Calculated properties

When the reaction Ge-Ge + H2S → Ge-SH + H-Ge of one molecule with one Ge-Ge bond in amorphous-phase GeSe (at one 2.6 Å bond selected for low transition-state energy, attacked Ge coordinated by 2 Se and 1 Ge, leaving Ge by 2 Se and 2 Ge, its other bonds at 103°, 110° and 127° to the breaking bond) is calculated with transition-state theory on r2SCAN+rVV10 (remark: not checked against measurements; a learned potential made the glass; other bonds change too; may be several orders of magnitude too high; no tunnelling or back reaction), the log10 of the first-order rate constant in s⁻¹ at 25 °C for a molecule adjacent to the bond is 5.4.

When a freestanding (101)-oriented Hf0.5Zr0.5O2 thin film 8 cation layers thick, cut from the ferroelectric orthorhombic Pca2_1 phase (polar c axis, layer-by-layer Hf/Zr ordering, 3 adsorbed HCl per face per 37 Å² surface unit cell) is calculated with r2SCAN on r2SCAN+rVV10 geometries (remark: not checked against measurements; includes the effect of the field from its faces' net charge; it may have no barrier to the lower form; only metastable), the slab energy in excess of the bulk crystal and free HCl at 0 K, divided by the total area of both surfaces is 0.084 J m⁻² and the excess energy over the bulk monoclinic (P21/c) polymorph and free HCl molecules at 0 K is 78.6 meV per cation.

When a Si dangling bond (backed by two Si and one O) near the interface of Al2O3 on Si(001) (0.6 Å into the Si from interface 2, the lower (001) face of Si against Al2O3, total charge 0, reaction: Si-H + HF → Si-F + H2) is calculated with HISS (remark: one path at one site in one model; not checked against measurements), the initial-state energy relative to the isolated neutral passivated site and gas-phase HF is 0.14 eV, the E_FS relative to isolated neutral passivated site + HF(g) is -0.95 eV and the energy of the separated products relative to the separated reactants is -1.19 eV.

We ran optB88-vdW//rev-vdW-DF2 on the fragmentation of adsorbed CH2CCHC into CH2C and CHC adspecies on Al-terminated Ni2Al3(10-11) (remark: not checked against measurements) and found that its reaction energy with each species adsorbed separately is 0.10 eV.

We ran HISS on C on Si's site next to a vacancy of N in beta-Si3N4 [P63/m] (on the N site with 3 Si neighbours at a mean 1.74 Å, net spin 0 μB at charge -1 and 1 μB at charge -2, in a metastable form at charge -2) (remark: this method missed its lab check) and found that its E(1-/2-) - E_VBM is 6.14 eV and its E_CBM - E(1-/2-) is 0.49 eV.

When the reaction Co(tmeda)Cl2* → Co(tmeda)Cl* + Cl* on Co/Si-terminated CoSi(100) precovered with 5.1 CH3 per nm² (1.56 nm² cell, tmeda: tetramethylethylenediamine) is calculated with RPBE//rev-vdW-DF2 (remark: the barrier may be too high, as the path starts above the reactants' lowest state), the transition-state energy relative to the gas-phase reactant is 1.54 eV.

When the recoil ejection of Pd from the surface of bare Pd(100) (kick along the outward normal to the Pd atom, which has 8 Pd-Pd bonds to the surface and is outermost, 1.21 nm² cell at 0 K) is calculated with r2SCAN molecular dynamics (remark: this method missed its lab check on differences between elements' cohesive energies; r2SCAN probably overstates the slab's magnetism; from the kinematics of one elastic head-on hit from behind, so not a sputtering threshold), the He ion energy required to give the threshold recoil in a head-on elastic collision is 37.4 eV, the Ne ion energy required to give the threshold recoil in a head-on elastic collision is 9.75 eV, the Ar ion energy required to give the threshold recoil in a head-on elastic collision is 6.58 eV, the Kr ion energy required to give the threshold recoil in a head-on elastic collision is 5.30 eV, the Xe ion energy required to give the threshold recoil in a head-on elastic collision is 5.28 eV and the minimum electron kinetic energy needed to reach the recoil threshold is 210 keV.

When the band of the antisymmetric deformation of SiH3 bonded to Ge (4 modes per cell) at the reacting site after the step Si2H6(g) → SiH3* + SiH3* (at the two atoms of one dimer (bare Ge and bare Ge)) on Ge(001)-(2×1) surface terminated with hydrogen except at the reaction site (2.6 nm² surface cell) is calculated with r2SCAN+rVV10 (remark: not checked against measurements; the product may have lower forms), the infrared intensity per cell for polarization perpendicular to the surface is 7.9 km/mol.

When an adlayer of CN on Al-terminated D023-ZrAl3(110) (supercell area of 1.47 nm²) is calculated with rev-vdW-DF2 (remark: not checked against measurements; the surface itself rearranges), the integral formation energy per adsorbate at 4.1 nm⁻² coverage, vs. CH4(g), NH3(g) and H2(g) is 1.96 eV, the integral formation energy per adsorbate at 6.8 nm⁻² coverage, vs. CH4(g), NH3(g) and H2(g) is 2.08 eV and the integral formation energy per adsorbate at 8.2 nm⁻² coverage, vs. CH4(g), NH3(g) and H2(g) is 2.14 eV.

We ran r2SCAN+rVV10 on r2SCAN geometries on the recoil ejection of F from the surface of monoclinic HfO2 (-111) slab, initially bare and then modified by exchanging O for 2 F (0.8 per nm²) (outermost F atom with 3 F-Hf bonds to the surface, recoil along the outward surface normal, 1.31 nm² cell, 0 K) (remark: not checked against measurements) and found that its energy cost of removing a neutral fluorine atom with all atomic positions fixed is 7.09 eV.

We ran r2SCAN on HSE06 geometries on an In-for-Sn substitution (InSn) in tetragonal rutile tin(IV) oxide (charge +1, spin 1, about C2v symmetry, nucleus: O with 2 Sn at 2.17 to 2.18 Å and 1 In at 2.31 Å, with the most spin, mean of 2 alike) and found that its e²qQ/h for ¹⁷O is -10.1 MHz and its Voronoi spin population of the atom is 0.741 electrons.

We ran optB88-vdW//rev-vdW-DF2 on the reaction AlCl3* → AlCl2* + Cl* on Al/Rh-terminated RhAl(110) precovered with 11.9 F per nm² (1.01 nm² cell) (remark: the same calculation in rev-vdW-DF2 missed its lab check on clean surfaces' barriers; the surface itself rearranges; the layer rearranges into a lower form than its reference; an adsorbed state may be short-lived; it may split as it lands; counts from the reactant's rearranged layer; may include a further rebuilding of the surface) and found that its barrier height from the adsorbed reactant to the transition state is 0.05 eV.

We ran LAK on r2SCAN geometries on a Ga atom (bonded to 4 O; 3.77 Å from the defect) at an O vacancy (charge +2; the missing O was bonded to 2 In, 1 Ga and 1 Zn; nearest metals In at 2.0 Å, Zn at 2.0 Å, In at 2.4 Å, Ga at 2.6 Å and Ga at 3.6 Å) in amorphous InGaZnO_x (In/Ga/Zn molar ratio 2/3/1) (remark: such values missed their lab check; a learned potential made the glass) and found that its C_Q (e²qQ/h) of ⁷¹Ga is -10.8 MHz.

We ran LAK on r2SCAN geometries on an In atom (bonded to 5 O at 2.07 to 2.28 Å) in amorphous In2O3 (defect-free, quenched sample 6) (remark: such values missed their lab check, which had only other elements; a learned potential made the glass) and found that its QCC C_Q for In-115 is -189 MHz.

When the gas-phase dissociation Mg(SiMe3)Cl⁺ → Mg(SiMe3) + Cl⁺ is calculated with ωB97M-V//ωB97X-D3(BJ) (remark: not checked against measurements), the energy change on dissociation at 0 K is 9.94 eV.

We ran RPBE ΔSCF on r2SCAN+rVV10 geometries on a surface W atom (bonded to H and 10 W, and to Ta of the adsorbate; 0.1 Å above the adsorbate-free surface's top heavy atom) beside intact adsorbed Ta(NMe2)5 on pristine tungsten (110) substrate (adsorbate coverage of 0.88 per nm²) (remark: its lab check passed, but had no case like this; partly dissociated, with a bond stretched by over 18%; at best metastable, as a reacted form is lower) and found that its BE(W 4f7/2) relative to the Fermi edge with single-line experimental calibration is 31.21 eV and its W 4f7/2 chemical shift referenced to the substrate's own W 4f7/2 line is -0.18 eV.

When the S-vacancy pair (SO–VO) in θ-aluminium oxide [C2/m, monoclinic] (in the most stable geometry along its diffusion pathway) is calculated with HSE06 (remark: a rival form or path lies close; not checked against measurements), the lowest eigenvalue of the elastic dipole tensor in charge state +2, with the Fermi level at the VBM (positive for lattice expansion) is 13.3 eV, the second-largest principal value of the elastic dipole tensor P_ij at q = +2 with the Fermi level at the valence band edge (positive sign for expansion) is 20.0 eV and the highest principal component of the elastic dipole tensor, P_max (charge state +2, Fermi level at the valence band maximum, positive for expansion of the host) is 30.9 eV.

We ran r2SCAN+rVV10 on a 6-atom rhenium nucleus on the clean MgO(100) surface (lowest-energy geometry found, no chemical reaction with the support) (remark: this method missed its lab check) and found that its energy per atom to break the cluster up completely into isolated adatoms on the surface is 3.64 eV, its E_(N−1) + E_1 − E_N (adsorbed clusters and isolated adatom) is 5.70 eV, its energy per atom above the bulk-metal reference is 3.18 eV, its energy released per atom on forming the adsorbed cluster from free gas-phase atoms (positive if exothermic) is 4.78 eV, its energy cost of dividing into two surface-bound clusters with 4 and 2 atoms is 6.69 eV and its energy cost of dividing into two surface-bound clusters with 3 and 3 atoms is 8.09 eV.

We ran DD-PBE0 on HSE06 geometries on the Hf-Zn pair (HfAl–ZnAl) in AlN (aluminium nitride) (charge +1, spin 1/2, about Cs symmetry, nucleus: Al with 4 N at 1.89 to 1.90 Å, 2.89 Å from the atom with the most spin) (remark: the isotropic part lacks core polarization) and found that its a_iso(²⁷Al) is 7.07 MHz and its ²⁷Al anisotropic hyperfine constant b (A∥ = a + 2b) is 0.41 MHz.

We ran r2SCAN on HSE06 geometries on the La-Ta pair (LaZr–TaZr) in monoclinic zirconium oxide [P2_1/c, monoclinic] (charge -1, spin 1/2, about C1 symmetry, nucleus: O with 1 Zr at 2.02 Å, 1 Ta at 2.03 Å and 1 La at 2.41 Å, 2.03 Å from the atom with the most spin) and found that its e²qQ/h for ¹⁷O is -1.81 MHz and its Voronoi spin population of the atom is 0.030 electrons.

When the O atom (of those within 4 Å) whose 1s level changes most at interstitial H (charge -1) in amorphous InGaZnO_x (In/Ga/Zn molar ratio 1/1/4) is calculated with LAK ΔSCF on r2SCAN geometries (remark: not checked against measurements; a learned potential made the glass; some sites include a lasting rearrangement of the glass; most sites probably have a lower form), the 1σ of the O 1s CLS (N = 24 sites) is 0.51 eV.

We ran B3LYP-D4/C-PCM on the aqueous cleavage of the Si-O bond of Si(OSiH3)2(O⁻)-OSiH3 (a cluster model of SiO2 in an alkali) by water (associative pathway in pure water, 3 extra explicit H2O) (remark: this method missed its lab check) and found that its Gibbs energy change at 25 °C on going from the structure at the foot of the ωB97M-V barrier to the one at its top is 84.8 kJ mol⁻¹.

When the reaction Ir(C2H4)2(acac)* → Ir(C2H4)(acac)* + C2H4* on Ir(211) precovered with 2.2 Si per nm² (1.82 nm² cell, acac: acetylacetonate) is calculated with r2SCAN+rVV10//rev-vdW-DF2 (remark: the same calculation in rev-vdW-DF2 missed its lab check on clean surfaces' barriers; only an estimate, as no saddle converged; the clean surface's value is doubtful; it binds differently on the clean surface), the transition-state destabilization relative to the clean surface, both energies referenced to the gas (positive = less stable) is -0.06 eV.

When the aqueous reaction of HF with SiF3–N(SiH3)2 (a molecular model of silicon nitride) to cleave the Si–N linkage (etchant at 1 mol/L, no additional explicit waters, associative path) is calculated with DLPNO-CCSD(T)/CBS//B3LYP-D4 plus ωB97M-V/SMD solvation (remark: this method missed its lab check), the G(reactant complex) − G(separated reactants) at 25 °C is 24.2 kJ mol⁻¹, the Gibbs free energy of the first transition state (Si-F bond formation and H transfer) relative to the separated reactants at 25 °C is 107.8 kJ mol⁻¹, the ΔG of the adduct intermediate with respect to the separate reactants at 25 °C is -16.8 kJ mol⁻¹, the Gibbs free energy change ΔG on going from the separated reactants to the second TS (Si–N scission) at 25 °C is -12.9 kJ mol⁻¹ and the Gibbs free energy of the product complex relative to the separated reactants at 25 °C is -18.3 kJ mol⁻¹.

We ran HSE06 on V_Si near the nitrided SiO2/4H-SiC interface on the polar faces (3.8 Å into the 4H-SiC from interface 2, the C face, (000-1), of 4H-SiC against nitrided SiO2, at a site bonded to 4 C) (remark: one site in one model; this method missed its lab check) and found that its isotropic C-13 hyperfine coupling of the atom with the most spin at charge state -1 is 45.7 MHz.

We ran RPBE on interstitial N next to a vacancy of Al in ZrAl [Cmcm] (in a hole beside the vacant site) (remark: not checked against measurements) and found that its formation energy relative to that of off-center N on Al's site is -0.08 eV, its defect formation energy relative to the lowest-energy N site at the Zr-rich limit where a native defect becomes spontaneous is 0.83 eV, its defect formation energy relative to the lowest-energy N site at the Al-rich limit where a native defect becomes spontaneous is 2.02 eV and its formation energy above that of the most favorable N site, for chemical potentials at the middle of their allowed range is 1.42 eV.

When F⁻ attack on the Si-Si bond of SiH2-SiH2 in the ring SiH2(SiH2)5 in aqueous solution (amorphous-silicon cluster model) (3 extra explicit H2O, [etchant] = 1 M, associative pathway) is calculated with ωB97M-V/C-PCM//B3LYP-D4 (remark: this method missed its lab check; the change with temperature is unreliable), the base-10 logarithm of the per-bond Eyring rate in s⁻¹ at 80 °C and an etchant concentration of 1 mol L⁻¹ is -1.4.

We ran LAK ΔSCF on r2SCAN geometries on an O atom (of a hydroxyl; neighbours Zn at 2.07 Å (which has 4 O), Zn at 2.07 Å (4 O), In at 2.45 Å (4 O); H at 0.971 Å; 0.97 Å from the defect) at interstitial H (charge -1; as a hydroxyl; nearest metals Zn at 2.4 Å, Zn at 2.4 Å, Ga at 2.8 Å, In at 2.9 Å and Ga at 3.0 Å) in amorphous In-Ga-Zn oxide (In:Ga:Zn = 2:1:1) (remark: a learned potential made the glass; it may ionize in a larger cell; metals trap two of the electrons, and in HSE06 such forms are almost never as stable as charge +1; without the cell's charged background, about 0.2 eV higher per unit of positive charge) and found that its O 1s XPS binding energy shift vs. the mean over O atoms in the defect-free film is 0.40 eV.

We ran HSE06 on r2SCAN geometries on a Ga atom (neighbours O at 1.82, 1.84 and 1.85 Å; H at 1.62 Å; nearest metal Ga at 3.11 Å; 1.62 Å from the defect) at an O vacancy holding one H (charge -1; as H on metal; the missing O was bonded to 3 Ga; nearest metals Ga at 1.8 Å, Ga at 1.8 Å, Ga at 2.5 Å, Ga at 3.4 Å and Ga at 3.7 Å) in gallium zinc oxide (amorphous, 5 Ga per 1 Zn) (remark: such values missed their lab check; a learned potential made the glass; metals trap two of the electrons) and found that its C_Q (e²qQ/h) of ⁷¹Ga is -12.9 MHz and its EFG asymmetry parameter η is 0.36.

We ran harmonic transition-state theory on r2SCAN+rVV10//rev-vdW-DF2 on the MoF5* + Si* → MoF4* + SiF* step on Si-terminated tetragonal MoSi2(112) bearing a Si precoverage of 16.9 atoms per nm² (supercell area of 1.24 nm²) (remark: the same calculation in rev-vdW-DF2 missed its lab check on clean surfaces' barriers; the surface itself rearranges; the layer rearranges into a lower form than its reference; an adsorbed state may be short-lived; a ligand has nearly left the adsorbed molecule; the layer has a lower arrangement that the search missed; may be too fast, as any rise to the separated fragments isn't counted) and found that its log10 of the forward reaction rate per site in s⁻¹ at unit coverages and 200 °C is 7.6, its log10 of the forward reaction rate per site in s⁻¹ at unit coverages and 300 °C is 8.4 and its log10 of the forward reaction rate per site in s⁻¹ at unit coverages and 400 °C is 9.0.

When an Ir-for-La substitution (IrLa) in hexagonal lanthanum(III) oxide is calculated with G0W0@r2SCAN + r2SCAN relaxation energies (remark: spin-orbit coupling matters here, and is left out; less sure for a partly filled d or f shell; r2SCAN misplaces the host's 4f levels; the host's gap may be too narrow; not converged with the cell's size; not checked against measurements), the E(1-/2-) - E_VBM is 3.19 eV.

We ran B2GP-PLYP-D3(BJ)//ωB97X-D3(BJ) on gaseous CoCp(PMe3) (name: (cyclopentadienyl)(trimethylphosphine)cobalt) (remark: not checked against measurements; spin-contaminated; an electronic state is unsure; more diffuse functions might bind the anion more; the ion is at best metastable) and found that its vertical detachment energy (VDE) of the anion is -0.29 eV.